Calculated properties

Within HSE06 hybrid DFT, Ga(i)^{0} in Sc2Pd2Ga intermetallic in Immm (30-atom cell, from the pure elements) (remark: doubtful: it includes the strain energy of another functional's geometry) is found to have a ΔE_f of 0.1 eV.
Ge(i)^{0} in tin germanide SnGe13 in Imm2 (28-atom cell, Sn-rich) was studied in optB88-vdW (remark: doubtful: it includes the strain energy of another functional's geometry), where its ΔE_f equals 4.0 eV.
Within r2SCAN meta-GGA, V(Nb)^{0} in barium yttrium niobium oxide Ba3YNb2O9 in P-3m1 (30-atom cell, from the pure elements) is found to have a ΔE_f of 13.1 eV.
V(Al)^{0} in Pt2Al intermetallic in I4/mmm (27-atom cell, Al-rich) was studied in rMS-RPBEl (remark: doubtful: it includes the strain energy of another functional's geometry), where its ΔE_f equals 3.0 eV.
Within DFT-LDA, Bi(i)^{0} in CaBi intermetallic in P4/mmm (32-atom cell, Bi-rich) (remark: doubtful: it includes the strain energy of another functional's geometry) is found to have a ΔE_f of 0.7 eV.
Within DFT (PBEsol), V(S)^{0} in ordered Cd0.5Hg0.5S0.25Se0.75 in P3m1 (32-atom cell, from the pure elements) is found to have a ΔE_f of 1.7 eV.
Within DFT (PBEsol), Sn(i)^{0} in NiSn2 intermetallic in Fm-3m (24-atom cell, Sn-rich) (remark: doubtful) is found to have a ΔE_f of 3.8 eV.
V(O)^{0} (site 1 of 2) in sodium scandium lead oxide NaScPb2O6 in R3 (30-atom cell, from the pure elements) was studied in DFT-LDA (remark: doubtful: it includes the strain energy of another functional's geometry), where its ΔE_f equals 2.4 eV.
Ar(i)^{0} in SrPtPoO6 in P312 (27-atom cell, from the pure elements) was studied in r2SCAN meta-GGA, where its ΔE_f equals 2.5 eV.
Within r2SCAN meta-GGA, a neutral Pd vacancy (next to 2 Ag, 8 Pd and 2 Pt) in PtPd6Ag in P4/mmm (32-atom cell, from the pure elements) is found to have a ΔE_f of 1.2 eV.
Within DFT (PBEsol), Ga(Hf)^{0} in Sc2HfGa5 intermetallic in I4mm (64-atom cell, from the pure elements) is found to have a ΔE_f of 0.9 eV.
O(i)^{0} in ordered Si0.5Sn0.5 in Pmm2 (24-atom cell, Si-rich) was studied in SevenNet-0 (machine-learned potential) (remark: doubtful: it relaxed to a cell whose proportions differ from the given one's by over 8%), where its ΔE_f equals -2.9 eV.
Within DFT-LDA, V(Pt)^{0} (next to 5 S and 1 Te) in a sheet of Pt3TeS5 (27-atom cell, from the pure elements) (remark: doubtful: it includes the strain energy of another functional's geometry) is found to have a ΔE_f of 2.2 eV.
Within DFT (PBEsol), P(In)^{0} (site 4 of 7) in ordered In0.875Al0.125P0.125As0.875 in Pmm2 (32-atom cell, from the pure elements) is found to have a ΔE_f of 2.0 eV.
Within PET-OMAD-S (machine-learned potential), V(Se)^{0} (next to 2 Te) in BaTeSe in Imm2 (36-atom cell, from the pure elements) is found to have a ΔE_f of 0.9 eV.
Within r2SCAN meta-GGA, Cu(i)^{0} in cadmium mercury zinc telluride Cd3HgZn2Te6 in P3m1 (36-atom cell, from the pure elements) (remark: doubtful: it includes the strain energy of another functional's geometry) is found to have a ΔE_f of 2.1 eV.
Si(Nb)^{0} in NbSi4C5 in I-4m2 (50-atom cell, from the pure elements) was studied in DFT (PBEsol) (remark: doubtful: the cells may differ in a second way, such as a distortion that only some of them made, so their differences needn't come from the stated change), where its ΔE_f equals -1.6 eV.
Within DFT (PBEsol), a neutral Ni-on-Fe antisite in FePd2Ni5 in Pbam (32-atom cell, from the pure elements) is found to have a ΔE_f of 0.4 eV.
Within mBEEF, Sn(i)^{0} in magnesium lead tin sulfide Mg2PbSnS4 in P2/m (32-atom cell, from the pure elements) (remark: doubtful: it includes the strain energy of another functional's geometry) is found to have a ΔE_f of 3.2 eV.
Within r2SCAN meta-GGA, V(Pb)^{0} (site 2 of 4) in magnesium lead sulfide Mg3Pb5S8 in Amm2 (32-atom cell, from the pure elements) (remark: doubtful) is found to have a ΔE_f of 2.1 eV.
Fe(Ti)^{0} in Ti2FeIr intermetallic in P4/mmm (32-atom cell, from the pure elements) was studied in PET-OMat-S (machine-learned potential), where its ΔE_f equals 1.0 eV.
V(Sr)^{0} in ordered Sr0.5Ca0.5Te2 in P4/nbm (24-atom cell, from the pure elements) was studied in HSE06 hybrid DFT (remark: doubtful: it includes the strain energy of another functional's geometry), where its ΔE_f equals 4.8 eV.
Within r2SCAN-L, Sn(S)^{0} in PbSnSSe in P2/m (32-atom cell, from the pure elements) (remark: doubtful: it includes the strain energy of another functional's geometry) is found to have a ΔE_f of 2.1 eV.
V(Ba)^{0} in BaY3Ru intermetallic in P6_3/mmc (30-atom cell, from the pure elements) was studied in optB88-vdW (remark: doubtful: it includes the strain energy of another functional's geometry), where its ΔE_f equals 1.6 eV.
Within r2SCAN meta-GGA, a neutral N interstitial in Cu6Zn5Ge in P2/m (24-atom cell, from the pure elements) is found to have a ΔE_f of 2.1 eV.
Cu(i)^{0} in magnesium platinum oxide MgPt3O8 in R-3m (48-atom cell, from the pure elements) was studied in SevenNet-l3i5+D3(BJ) (machine-learned potential), where its ΔE_f equals -1.2 eV.
V(La)^{0} (site 2 of 3) in lanthanum yttrium oxide La3YO6 in P-6m2 (30-atom cell, from the pure elements) was studied in SevenNet-0 (machine-learned potential), where its ΔE_f equals 9.6 eV.
Within SevenNet-l3i5 (machine-learned potential), a neutral Pd vacancy in LaPd3S4 in Pm-3n (32-atom cell, from the pure elements) is found to have a ΔE_f of 1.0 eV.
Sc(Y)^{0} (site 2 of 4) in Y5Sc3 intermetallic in P4mm (32-atom cell, Y-rich) was studied in MACE-MPA-0 (machine-learned potential), where its ΔE_f equals -0.1 eV.
Within PET-OMat-S (machine-learned potential), v(B)^{0} in AlB2-type VB2 (24-atom cell, B-rich) is found to have a ΔE_f of 1.3 eV.
Within MS1, V(Ge)^{0} (next to 3 Mo, 5 Si and 2 W) in WMo2Ge3Si3 in Cm (27-atom cell, from the pure elements) (remark: doubtful: it includes the strain energy of another functional's geometry) is found to have a ΔE_f of 2.8 eV.
Within SevenNet-l3i5 (machine-learned potential), V(Sn)^{0} (site 1 of 2) in tin germanide SnGe5 in Cm (36-atom cell, Ge-rich) is found to have a ΔE_f of 1.5 eV.